With r2SCAN+rVV10, we obtain for PdMgCsF₅ (space group Cmcm) a shear modulus G of 39 GPa and a Young modulus of 100 GPa.
With r2SCAN+rVV10, we obtain for H₂TeO₄ (metatelluric acid) (space group P2₁/c) a shear modulus G of 59 GPa and a Young modulus of 138 GPa.
Calculations on SnB₆ (space group Pm3̄m) (no spin) with PBE yield a shear modulus G of 76 GPa and a Young modulus of 195 GPa.
With r²SCAN, we obtain for IrHf₂AgTe₄ (space group Fd3̄m) a shear modulus G of 10 GPa and a Young modulus of 28 GPa.
Calculations on Ta6CN2 (space group P312) with r²SCAN yield a shear modulus G of 159 GPa and a Young modulus of 406 GPa.
With PBE, we obtain for bcc chromium metal a shear modulus G of 127 GPa and a Young modulus of 311 GPa. In experiments on Cr (Im-3m), the shear modulus is 115 GPa (bcc, polycrystal) and the Young's modulus is 280 GPa (293 K).
Calculations on ScFeC (space group P-62m) with PBE yield a shear modulus G of 120 GPa and a Young modulus of 301 GPa.
Calculations on Ni2AsSe (space group P-6m2) with PBE yield a shear modulus G of 39 GPa and a Young modulus of 106 GPa.